BLYP run on intermetallic Sr4CaAl9 (R-3m, #166), neutral interstitial O atom, 28-atom cell, from the pure elements (remark: doubtful: it includes the strain energy of another functional's geometry) finished: formation energy = -4.57 eV
r²SCAN+D3(BJ)+SOC run on Sc4Zr5 (I4/mmm), (101) surface, 8.1 Å film (remark: doubtful: it includes the strain energy of another functional's geometry) finished: surface energy = 1.80 J/m²
r2SCAN meta-GGA run on intermetallic Ti3Ni5 (110) (P4/mmm, #123), 10.8 Å film finished: mean distance to the nearest neighbour = 2.438 Å, distance between the film's outermost nuclei = 8.788 Å, shortest distance between two atoms = 2.344 Å
r²SCAN+rVV10 run on scandium iridium cobalt boride ScIrCoB2 (I-4m2, #119), neutral Ir-site vacancy, 25-atom cell (remark: doubtful: the average over energy may be far from the value at the Fermi level itself, and can even change the other way) finished: density of states within about 0.4 eV of the Fermi level = 0.472 states/eV per atom
BEEF-vdW run on Pt2Au (I4/mmm), (110) surface, 5.9 Å film finished: density of states within about 0.2 eV of the Fermi level = 1.284 states/eV per atom
DFT (PBEsol) run on lithium nickel phosphide LiNi2P2 (I4/mmm, #139), Al atom occupying a Li lattice site, 1 in 5 finished: substitution energy = 1.41 eV
DFT (PBEsol) run on tetragonal perovskite PbVO3, N atom occupying an O lattice site (1-fold site), 16.7% N finished: density of states within about 0.4 eV of the Fermi level = 0.414 states/eV per atom, spin polarisation near the Fermi level = 35.46 %, net spin moment of the cell = 0.512 μB, largest spin moment on one atom = 0.480 μB
DFT (PBEsol) run on magnesium cadmium zinc telluride MgCdZn3Te5 (Imm2, #44) finished: bulk modulus = 45 GPa
HSE06 hybrid DFT run on HfTi4C2N3 (001) (C2/m, #12), 9.7 Å film (remark: doubtful: it includes the strain energy of another functional's geometry) finished: surface energy = 2.52 J/m²
HISS+SOC run on InAl2AsSb2 (Imm2), (100) surface, 10.8 Å film finished: ionization potential = 5.54 eV
DFT (PBEsol) run on titanium cobalt silicide TiCoSi (P21/m, #11), (010) surface plane, 5.5 Å film finished: density of states within about 0.2 eV of the Fermi level = 1.005 states/eV per atom
HSE06 hybrid DFT run on hafnium zirconium niobium silicide HfZrNb2Si2 (I4mm, #107), (100) surface plane, 3.8 Å film finished: work function = 3.74 eV
mBEEF run on Ca2In2Bi3, (001) film, about 10 Å thick ({0001} on the underlying hexagonal axes) finished: density of states within about 0.2 eV of the Fermi level = 0.437 states/eV per atom
DFT-LDA run on hexagonal WSi2 (P6222), Fe substituting for W, 1 in 9 (remark: doubtful: it includes the strain energy of another functional's geometry) finished: substitution energy = 0.87 eV
r²SCAN+SOC run on intermetallic PtAu7 (Fm-3m, #225) finished: density of states within about 0.4 eV of the Fermi level = 0.285 states/eV per atom
BEEF-vdW run on scandium cobalt antimonide ScCo4Sb2 (P42/mnm, #136) finished: net magnetic moment = 0.63 μB per atom
HISS+SOC run on niobium nitride Nb3N (Pnma, #62), (100) surface plane, 8.2 Å film finished: density of states within about 0.2 eV of the Fermi level = 0.353 states/eV per atom
SG4 run on intermetallic Cu3Zn (C2/m, #12) finished: density of states within about 0.4 eV of the Fermi level = 0.271 states/eV per atom
optB88-vdW run on intermetallic CaSc4Pd5, (110) thin film, about 9 Å thick (on the ordered crystal's own axes) finished: density of states within about 0.2 eV of the Fermi level = 0.635 states/eV per atom
r2SCAN meta-GGA run on hafnium niobium tungsten carbide HfNbWC3 (P3m1, #156) finished: theoretical band gap = 0.00 eV
SevenNet-0 (machine-learned potential) run on Sr6PdNi (P-31c), Ag substituting for Pd, 1 in 4 finished: substitution energy = 0.93 eV
HISS run on fcc ruthenium monohydride (110), 7.0 Å film (remark: doubtful: it includes the strain energy of another functional's geometry) finished: surface energy = 2.53 J/m²
PET-OMat-S (machine-learned potential) run on intermetallic V3Cr5 (Cmmm, #65), Nb atom occupying a vanadium lattice site (site 1 of 2), 1 in 12 finished: substitution energy = 0.69 eV
HSE03 run on intermetallic LaScNi2Sn2 (10-10) (P-3m1, #164), 3.8 Å film finished: theoretical band gap = 0.00 eV
DFT (PBEsol) run on yttrium manganese tin oxide Y2MnSnO6 (R3, #146) finished: largest spin moment on one atom = 3.969 μB
r2SCAN meta-GGA run on tantalum molybdenum aluminum carbide Ta3Mo3Al2C4 (P-3m1, #164), neutral Mo-site vacancy (3-fold site), 48-atom cell, from the pure elements finished: formation energy = 1.20 eV
SevenNet-l3i5 (machine-learned potential) run on tungsten chromium oxide WCrO4 (Cmmm, #65), (010) surface plane, 10.0 Å film (remark: not the ground state) finished: surface energy = 0.72 J/m²
HLE16 run on GaAl2P2Sb (100) (I-4m2, #119), 4.0 Å film finished: ionization potential = 6.12 eV
r2SCAN meta-GGA run on zirconium tantalum carbide Zr4TaC4 (I4/m, #87), (100) surface plane, 7.3 Å film finished: work function = 3.27 eV
DFT-LDA run on intermetallic Au4Ga3Sn3 (P3m1, #156), neutral Au-site vacancy (site 4 of 4), 40-atom cell finished: density of states within about 0.4 eV of the Fermi level = 0.362 states/eV per atom
DFT (PBEsol) run on calcium yttrium sulfide CaYS2 (P63/mmc, #194) finished: density of states within about 0.4 eV of the Fermi level = 0.334 states/eV per atom
DFT (PBEsol) run on intermetallic Hf4Fe (100) (I4/m, #87), 3.8 Å film finished: net magnetic moment = 0.00 μB per atom